Computed values

With r2SCAN+rVV10, we obtain for rhombohedral Tl3BiSe4 (R-3m, rhombohedral) an interband onset of 0.46 eV, a sunlight absorbed by an opaque piece of 53 %, a daylight through a 10 nm film of 23 %, a width of hyperbolic range of 0.00 eV and a mean interband ε2 from 800 to 2500 nm of 13.